Calculated properties

According to DFT-r2SCAN, Tc on Si's site in β-Si3N4 (P63/m) (net spin 2 μB at charge -5 and 1 μB at charge -6) (remark: an unsure charge correction; such barriers missed their lab check, and real ones can be far lower) has a classical electron capture barrier at charge -5 from the configuration coordinate diagram of 0.15 eV and a Marcus activation energy for electron capture by the defect in charge state -5 of 0.15 eV. At the DFT-r2SCAN level, adsorbed atomic Mo on the Si-terminated surface of (101)-oriented C11b MoSi2 (most stable termination, unreconstructed) (remark: this method missed its lab check on pure metals' adatoms; this ideal face wouldn't be stable in equilibrium; may not be converged with the cell's size) shows an Arrhenius activation energy for diffusion (formation + migration) in direction [010], stoichiometric material at 300 °C of 3.09 eV. At the r2SCAN+rVV10 on rescaled PBEsol geometries level, a large monolayer-high island on the (110) surface of Si2W (C11b structure, unreconstructed, Wulff shape at 0 K from the step along [1-10], the step along [1-11], the step along [3-31] and the step along [001]) (remark: this method missed its lab check; not converged with the slab's thickness or the k-mesh; the unreconstructed terrace may be unstable against steps; sensitive to numerical error, as the lowest step costs so little) shows an island shape anisotropy (largest width over smallest width) of 269.73, a total length of steps along [1-10], normalized to the island perimeter of 100 %, a total length of steps along [1-11], normalized to the island perimeter of 0.0 %, a total length of steps along [3-31], normalized to the island perimeter of 0.0 % and a total length of steps along [001], normalized to the island perimeter of 0.0 %. At the DFT-r2SCAN level, a Ta dopant on a Si site in IrSi (Pnma) (remark: not checked against measurements) shows a Ta impurity formation energy, referenced to bulk Ta and bulk Si of 1.19 eV. At the rev-vdW-DF2 level, the reaction cyclo[CH(SiI)CHCHCHCH]* → (Cp)* + SiI* on Si-terminated C49-TiSi2(021) (axes a < c < b) shows a stretched Si-C bond length in the TS geometry (bond breaking) of 2.43 Å, a rigid-slab imaginary frequency at the first-order saddle point, given as a positive number of 111 cm⁻¹, a net adsorbate charge at the transition state from Bader analysis of -0.63 e and a zero-point energy correction to the forward activation energy of -0.05 eV. According to HSE06-D3(BJ)//r2SCAN+rVV10, the reaction Zr* + 4 F* + HI(g) → Zr vacancy + ZrF3I(g) + HF(g) at a top Zr atom (originally bonded to 6 F; already out on the surface, 6.4 Å from its lattice site) on fluorinated monoclinic ZrO2(-111), with 18.0 F per nm² (in a rebuilt form of the surface, 1.33 nm² cell) (remark: r2SCAN+rVV10 missed its lab check on which materials etch; the surface has many rebuilt forms, and lower ones may exist; the surface is metastable, as it has a lower form) has an overall energy of reaction per atom etched of 2.69 eV. According to r2SCAN with half a core hole, an O atom (neighbours Ga at 1.83 Å (which has 4 O), Zn at 1.95 Å (4 O), Zn at 2.04 Å (4 O), Zn at 2.10 Å (5 O)) in amorphous gallium zinc oxide with an atomic Ga:Zn ratio of 1:5 (sample 2, generated by quenching, no defect introduced, smeared by 1 eV, energy axis anchored to the peak position measured for ZnO) (remark: such values missed their lab check; a learned potential made the glass) has an onset energy of the oxygen K-edge NEXAFS spectrum at the 0.25 Mb level of 532.23 eV, an intensity-weighted mean energy of the O K-edge absorption (528–548 eV) of 539.40 eV, a 1st peak energy in O K-XANES (of 5 peaks) of 535.4 eV, a photon energy of O K-edge absorption peak 2 of 5 of 537.0 eV, an energy position of peak 3 of 5 in the O K-edge absorption spectrum of 538.3 eV and an O K-edge NEXAFS peak position (4th of 5) of 542.5 eV. At the DFT-HSE06 level, Mn on C's site in C (Fd-3m) (net spin 2 μB at charge +1 and 1 μB at charge 0) shows a charge-state transition level (+1/0) referenced to the VBM of 1.40 eV and a charge-state transition level (+1/0) under the CBM of 3.90 eV. At the PBE0-D3(BJ)//ωB97X-D3(BJ) level, gaseous Se(NEt2)(OH) (name: (diethylamido)(hydroxo)selenium) (remark: not checked against measurements; the ion is at best metastable) shows an IE_ad of 7.41 eV. At the r2SCAN on r2SCAN+rVV10 geometries level, the reaction Se-Se + HF → Se-F + H-Se of one molecule with one Se-Se bond in amorphous As2Se3 (at one 2.33 Å bond picked as typical, with the attacked Se bonded to 1 Se and 1 As, and the leaving Se to 1 Se and 1 As at an angle of 103° to the bond) (remark: the same calculation in r2SCAN+rVV10 missed its lab check on reaction energies; a learned potential made the glass) shows a product-state energy with the free molecule plus empty glass as the zero of energy (negative = more stable) of 1.56 eV. At the level of a mean-field microkinetic model on optB88-vdW//rev-vdW-DF2 (worse than guessing on published processes), thermal ALD of RuAl on Al/Ru-terminated RuAl(110) from Ru(Me-amd)2(CO)2, then Al(CH3CH(CH2)CH3)3 (doses: 10 Pa for 2 s then 100 Pa for 10 s, with 5 s purges, Me-amd: N,N'-dimethylacetamidinate) (remark: this model missed its lab check; the precursor already loosens a ligand as it lands; the model has no sink for the precursor's carbon, so any that stays limits growth; no growth of RuAl, with solid C favoured; that may be false, as this functional puts deposition too far uphill; the co-reactant alone keeps depositing its own metal) shows a net Al GPC at 400 °C of 0.30 atoms/nm² and a net Ru GPC at 400 °C of 0.00 atoms/nm². According to r2SCAN+rVV10 on rev-vdW-DF2 geometries, an ordered monolayer of the thiol C2H6S (R-SH → RS* + H*, R = ethyl, H* on a surface anion) on clean rutile TiO2 (110) surface (2.61 molecules per square nanometre, with 1 in the computational cell) (remark: this kind of calculation missed its lab check; sensitive to the slab's thickness; such changes were mostly too negative; protons moved, so the layer isn't quite the equation's product) has a ΔΦ (vacuum level shift, no band bending) of -1.48 eV.